Computed values

We ran HSEsol on Mo$_5$W$_3$ in C2 (constrained to the Ta$_3$Mo$_5$ lattice) and found that its calculated VBM–CBM gap is 0.00 eV.

When Ba$_3$B$_2$Ti$_3$O$_{12}$ in P$\bar{6}$2m is calculated with DFT-HSE06, the calculated VBM–CBM gap is 3.74 eV.

We ran DFT-HSE06 on Al$_4$InSbAs$_4$ in Imm2 (+1.5% isotropic strain within the (001) plane) and found that its calculated VBM–CBM gap is 1.62 eV.

When Nb$_2$Hf$_2$CN$_2$ in Imm2 is calculated with PBEsol+DMFT, the calculated VBM–CBM gap is 0.00 eV.